crystal	space group	system	functional	remark	result
gas-phase reaction Ti(vinyl)Cl3 → TiHCl3 + C2H2	-	-	ωB97M-V//PBE0-D3(BJ)	not checked against measurements	enthalpy of reaction at 298 K 186.4 kJ/mol; reaction Gibbs free energy at 298 K and 1 bar 147 kJ/mol; reaction Gibbs free energy at 500 K and 1 bar 118 kJ/mol; reaction Gibbs free energy at 700 K and 1 bar 89 kJ/mol
N on O's site in amorphous In-Ga-Zn oxide (In:Ga:Zn = 2:1:1)	-	at an O site originally bonded to Ga at 1.87 Å, In at 2.10 Å, In at 2.25 Å	HISS	a learned potential made the glass; not checked against measurements, and a related check on crystals missed; a single hole may be bound too weakly; one site in one model	transition level ε(1+/0) measured down from the CBM 1.03 eV; transition level ε(0/1-) measured down from the CBM 0.89 eV; transition level ε(1+/0) measured from the VBM 2.24 eV; transition level ε(0/1-) measured from the VBM 2.37 eV
α-In₂Se₃-like monolayer Ga₂Se₃	-	in a form with sixfold metals and the middle anion centred (AbCaB), on the polar form's lattice	r2SCAN+rVV10	not checked against measurements	energy difference ΔE with respect to the polar phase 463.84 meV per 5-atom cell
TiP-type HfAs	-	geometry optimized at the r²SCAN level	PBEsol	-	average Fermi velocity 5.06 ×10⁵ m/s
chlorine on Si sites in the B20 CoSi(001) / Ti-terminated TiN(111) coincidence interface	-	area per solute 1.15 nm², supercell with 6:15 surface cells, rotation angle 0°, in-plane strains in TiN of 1.5% and -2.4%	RPBE	the same calculation in r2SCAN missed its lab check; an idealized interface, with no sites tried inside the TiN; the interface was relaxed in a higher electronic state; the conductor would break within itself first	solute-induced change in the work of separation per solute atom in the Rice-Wang model, solute on the TiN side after fracture (negative = embrittling) -3.57 eV
gas-phase dissociative ionization e⁻ + AsH(NMe2) → AsH + NMe2⁺ + 2 e⁻	-	-	r2SCAN-D4//ωB97X-D3(BJ)	not checked against measurements; a ground state's spin is unsure; the ion is taken intact, though it has a lower isomer	thermodynamic threshold energy at 0 K 10.83 eV
P42/nmc-phase Hf₀.₅Zr₀.₅O₂ with 3.12% La and 3.12% Al cation substitution, compensated by vacancies on 1.56% of the O sites	-	0 GPa, Hf₁₅Zr₁₅LaAlO₆₃ quasirandom supercell, single configuration	HSE06	the same calculation in r2SCAN+rVV10 missed its lab check; the tetragonal cell is distorted, and is tetragonal only on average; the cell is held, and may deform if free	mean static k value at fixed strain 31.6; smallest principal value of ε_r^S (static) 25.9; intermediate principal clamped static permittivity ε^S 28.8; ε_max^S (static, largest principal value) 40.0
the reaction Ti(C6H6)* → Ti(cyclo[CCHCHCHCHCH])* + H* on Si-terminated TiSi(210) (axes b < c < a)	-	-	r2SCAN+rVV10//rev-vdW-DF2	this method puts whole depositions too far uphill	surface reaction energy ΔE, each adsorbate in its own cell -0.05 eV
an interstitial O2 molecule in amorphous In-Ga-Zn oxide (In:Ga:Zn = 5:1:6)	-	charge -2, as a peroxide ion, with O bonded to Zn at 2.01 Å, In at 2.16 Å, Zn at 2.38 Å, and O bonded to Zn at 1.94 Å, Zn at 1.99 Å	r2SCAN	a learned potential made the glass	O–O bond length 1.478 Å; ω_max of the defect (harmonic, host fixed) 882 cm^-1; ⟨q_Bader⟩ of those O atoms -0.71 e
process e⁻ + SnCl₄(PH₃) → SnCl₃(PH₃)⁻ + Cl (DEA, gas phase, product anion as loosely associated fragments)	-	-	PBE0-D3(BJ)//ωB97X-D3(BJ)	not checked against measurements	thermodynamic threshold energy at 0 K -0.54 eV
porous organosilicate glass (SiCOH) with two methyl groups to three Si (modelled as Si27C18O45H54)	-	one NH3 molecule, at one cell's lowest site, centred 2.56 Å from the nearest atom of the undisturbed glass, closest contact H to O 2.30 Å, at rest	r2SCAN+rVV10	the glass is a bond-switching model	highest harmonic frequency of the guest (host atoms fixed) 3550 cm^-1; rigid-host harmonic frequency ω of guest mode 2 (in descending order of frequency) 3540 cm^-1; guest harm. vib. freq. (3rd highest, glass fixed) 3430 cm^-1; guest harm. vib. freq. (4th highest, glass fixed) 1660 cm^-1; guest harm. vib. freq. (5th highest, glass fixed) 1640 cm^-1; guest harm. vib. freq. (6th highest, glass fixed) 1090 cm^-1
reaction of H₃O⁺(aq) with the SiO₂ model cluster Si(OH)₂F-OSiH₃ that hydrolyzes the Si–O bond	-	2 additional explicit water molecules, 1 M etchant, associative mechanism	PBE0-D3(BJ)/SMD//B3LYP-D4	this method missed its lab check; probably too high, as the hydronium must stay beside the bond	Gibbs free energy barrier at 25 °C (largest rise from the reactants or any preceding minimum) 82.2 kJ/mol; log10(k_Eyring/s⁻¹) per bond at 25 °C with 1 mol/L etchant -1.6
Ca/Nb co-substituted Pca2₁ Hf₀.₅Zr₀.₅O₂ (Ca on 6.25% of cation sites, Nb on 12.5% of cation sites)	-	stress-free boundary conditions, one quasirandom Hf₁₃Zr₁₃Nb₄Ca₂O₆₄ simulation cell, whole-cell polarization switching that swaps polar and spacer layers	PBEsol	the same calculation in r2SCAN+rVV10 missed its lab check; real films switch at far lower fields	ideal coercive field from the steepest point of the switching energy profile, forward 10.2 MV/cm; homogeneous-switching coercive field from the path's steepest slope, backward 9.8 MV/cm
WC	P-6m2	free-standing 1.09 nm diameter [2-1-10] nanowire, 26 atoms per repeat, as W13C13	RPBE on rescaled r2SCAN geometries	this method missed its lab check on elements' work functions	work function 4.46 eV
free-standing (111) slab of polar orthorhombic (Pca21) HfO₂ with 5 cation layers	-	c as the polar axis, H⁺ adsorbed on the negative surface and O exchanged for N on the positive surface, 1 of each per cell of area 45 Å²	r2SCAN+rVV10	not checked against measurements	layer-resolved ECoN, cation layer 1 from the positive (P+) polar surface 5.7; layer-resolved ECoN, cation layer 2 from the positive (P+) polar surface 6.8; layer-resolved ECoN, cation layer 3 from the positive (P+) polar surface 6.8; layer-resolved ECoN, cation layer 4 from the positive (P+) polar surface 6.8; layer-resolved ECoN, cation layer 5 from the positive (P+) polar surface 5.9
Si dangling bond (backed by three N) with P in place of the Si near the interface of Si3N4 on the polar faces of GaN	-	1.0 Å deep in a-Si₃N₄ on N-face GaN (0001̄), interface 2	TASK	one site in one model; a metastable level in HSE06; the glass itself may hold the carrier; a nearby site is lower; a lower state of another sort isn't counted; the same calculation in HSE06 missed its lab check	thermodynamic charge-state transition energy (+2/+1) from the valence band top of GaN 0.76 eV
interstitial C at the Σ9 (221)[1-10] symmetric tilt grain boundary in fluorite CoSi2	-	1 solute atom per 1.27 nm²	PBEsol	not checked against measurements	solute-induced change in the work of separation per solute atom in the Rice-Wang model, lowest-energy site on either fracture surface (negative = embrittling) -0.85 eV
GaAs (space group F-43m) doped with 8.1×10²⁰ cm⁻³ O occupying 3.7% of the As sublattice	-	periodic charge-neutral doping, pristine r2SCAN lattice constants, SOC not included	r2SCAN	not checked against measurements; its carriers are neither clearly free nor bound; the conduction band edge is ill-defined	doping-induced shift of the lowest level of the split conduction band edge -1.321 eV; unfolding weight of the lowest-energy CBM sublevel 29 %; dopant-induced shift of the second-lowest CBM sublevel 0.246 eV; CB-edge spectral weight in the 2nd-lowest split level 64 %
Ge(100)-(2×1):H with one H per dimer atom	-	reaction Ge-H* + SiH2Cl2 → Ge-SiH2Cl* + HCl, cell footprint 1.28 nm²	ωB97M-V//r2SCAN+rVV10	not checked against measurements	reaction energy from the separated reactants to the adsorbed products 0.24 eV; reaction energy between isolated reactants and isolated products 0.51 eV; reaction energy for desorption of the gaseous product 0.27 eV
Ru (elemental ruthenium)	P6₃/mmc	(404̄3) facet, miscut from (101̄1), no reconstruction, short first interlayer spacing on the terrace, second-lowest-energy step-edge termination (PBEsol), minimum coordination number 6 at Ru	RPBE on rescaled PBEsol geometries	not checked against measurements	surface energy per unit area 2.87 J m-2
adsorbate-free Co (0001) facet	-	O atom (bonded to H and C, and to Co of the surface) of intact adsorbed iPrOH, adsorbate coverage of 1.19 per nm²	RPBE ΔSCF on r2SCAN+rVV10 geometries	the hole is probably overscreened in this small cell	O 1s core-level binding energy (CLBE, Fermi-level reference, aligned to one measured peak) 532.75 eV
an isolated pair of neutral Al and Rh atoms	-	lowest electronic state found, positive if the Rh end is positive	scalar-relativistic r2SCAN	-	dipole moment with the atoms 0.2 Å apart -1.41 D; dipole moment with the atoms 0.25 Å apart -2.40 D; dipole moment with the atoms 0.3 Å apart -3.17 D; dipole moment with the atoms 0.35 Å apart -3.89 D; dipole moment with the atoms 0.4 Å apart 0.00 D; dipole moment with the atoms 0.45 Å apart 0.50 D
a-InGaZnO₄ obtained at a quenching rate of 270 K ps⁻¹	-	Zn atom (bonded to 4 O at 1.91 to 2.07 Å), quenched, defect-free, sample ID 2	r2SCAN with semicore states	such values missed their lab check; a learned potential made the glass; the sign means little, as η is near 1	⁶⁷Zn C_Q 24.4 MHz
the reaction SiH2F* → SiH2* + F* on Si-terminated TaSi2(10-12)	-	-	r2SCAN+rVV10//rev-vdW-DF2	the same calculation in rev-vdW-DF2 missed its lab check; the surface itself rearranges	activation energy from the adsorbed reactant 0.35 eV